Computed values

Q: What does HSE give for Al4GaSb3Se3 (Pmm2) (remark: doubtful: it includes the strain energy of another functional's geometry)?
A: The Al5Sb3Se3–Ga5Sb3Se3 mixing energy (Pmm2 endmembers as reference) is -21.22 meV/atom.